formula  space group  method  450 nm reflectance [%]  550 nm reflectance [%]  633 nm reflectance [%]  650 nm reflectance [%]
Ba₂AgZn  Amm2, #38  DFT (r2SCAN)  43  58  65  67
Co8N  Fm-3m  DFT (r2SCAN)  51  60  61  62
Hf₂Pt₂CuZn  Ibam, #72  DFT (r2SCAN)  49  56  57  57
Au₅Ge  C2, #5  DFT (r2SCAN)  56  68  70  70
Zr₂RuIr₃Si₄  P4̄m2, #115  DFT (r2SCAN)  46  51  43  42
Ti₄MnRh₅  P4/mmm, #123  DFT (r2SCAN)  49  46  47  48
Ni₁₀Ga₆B  P3̄1m, #162  DFT (r2SCAN)  41  47  51  52
Ba₄Ag₃Sn  Pmm2, #25  DFT (r2SCAN)  36  46  52  53
V₆FeAl  Pm3̄, #200  DFT (r2SCAN)  59  64  66  67
pilsenite (Bi₄Te₃)  R3̄m, #166  r2SCAN+rVV10  75  73  69  68
La2ZnAl7  P-4m2  DFT (r2SCAN)  62  60  61  60
AgAu2Al2  P4/mbm  DFT (r2SCAN)  75  77  79  79